{"compound": "Cu11Zn3GeS15", "space_group": "Cm", "system": "(010) surface", "method": "r2SCAN meta-GGA", "work function Φ [eV]": 5.79}
{"compound": "NiPt₃Si₄", "space_group": "P2₁/m", "system": "(1 0 2̄) facet, spin-paired calculation", "method": "r2SCAN meta-GGA", "work function Φ [eV]": 4.98}
{"compound": "Ag₂Hg", "space_group": "Immm", "system": "(1 0 1) facet", "method": "r2SCAN+rVV10", "work function Φ [eV]": 4.56}
{"compound": "Ta2WB2", "space_group": "P4/mbm", "system": "(211) surface", "method": "r2SCAN meta-GGA", "work function Φ [eV]": 4.25}